DFT results

CsPrTiSe4 [P21/m] by r2SCAN+rVV10 (remark: 4f levels left out) -> energy above hull 9 meV/atom, density 4.71 g/cm³
CuPdF4 [Pc] by DFT (r2SCAN) -> calculated band gap 1.22 eV
LaMnNi2 [R-3m] by DFT (r2SCAN) -> largest spin moment within a sphere 3.62 μB
tetrabasic lead sulfate (4BS) by r2SCAN shifted to the HSE06 gap -> refractive index at long wavelengths 2.13, electronic permittivity 4.52, refractive index at 589 nm 2.21, birefringence at long wavelengths 0.037, birefringence at 589 nm 0.042, Abbe number 17
MgCo2IrC [P4/mmm] by DFT (r2SCAN) -> elastic constant (C11) 315 GPa, elastic constant (C12) 114 GPa, elastic constant (C13) 88.3 GPa, elastic constant (C33) 516 GPa, elastic constant (C44) 83.7 GPa, elastic constant (C66) 80.5 GPa
Cs2Np2SnSe6 [C2/m] by hybrid DFT (HSE06) -> calculated band gap 1.40 eV
Co5Si [P4/mmm] by DFT (r2SCAN) -> net magnetic moment 1.28 μB/atom
La2PdPtSb2 [P3m1] by r2SCAN+rVV10 -> permittivity at 633 nm (ε1) 1.4, permittivity at 633 nm (ε2) 20